Simulation summary

NiCo<sub>3</sub>Si<sub>8</sub> (R-3m), -1% biaxial strain in the (10-10) plane
functional: PET-OMat-S (machine-learned potential)
E(ε) − E(0): 2.165 meV atom⁻¹
half-trace of the in-plane stress tensor (compression negative): -2.720 GPa

Zn2Sn2P3As (C2), +1% biaxial strain in the (010) plane
functional: PBEsol+U
computed energy band gap: 0.69 eV

ZnCd<sub>3</sub>S<sub>4</sub> (P-43m)
functional: GGA-PBEsol
computed energy band gap: 1.25 eV

Au (Fm-3m)
functional: GGA-PBE
single-crystal elastic constant C44: 26.56 GPa
experiment: C44 42 GPa (fcc, 298 K)

Tl<sub>3</sub>AsS<sub>3</sub> (R3m)
functional: HSE06
computed energy band gap: 1.23 eV

Zn<sub>2</sub>CdTe<sub>3</sub> (Cm), Cm order with 50% unlike pairs
functional: GGA-PBE
relative energy taking the Cm atomic ordering with 44% unlike-species pairs as zero: -5.894 meV atom⁻¹

AlGa<sub>2</sub>In<sub>3</sub>P<sub>6</sub> (Cm)
functional: PBEsol+D3(BJ)
remark: doubtful: it includes the strain energy of another functional's geometry
heat of formation: -0.25 eV atom⁻¹

CuAu-ordered InGaSb2 (P-4m2), +5.4% shear strain between [110] and [001]
functional: GGA-PBE
minimum optical phonon frequency ω<sub>min</sub> at the Γ point (imaginary modes negative): 42.47 cm-1